| Crystal | Case | Functional | Remark | Formation energy (charge -1) [eV] |
|---|---|---|---|---|
| interstitial chlorine in amorphous indium gallium zinc oxide (In:Ga:Zn = 1:3:2) | where at charge -1 it settles as chloride, Cl forming 2.35 Å and 2.55 Å bonds to Ga, Fermi level at the bottom of the conduction band, ½Cl2 as the reference state | DD-PBE0 | a learned potential made the glass; not checked against measurements; one site in one model; includes a lasting rearrangement of the glass | -1.58 |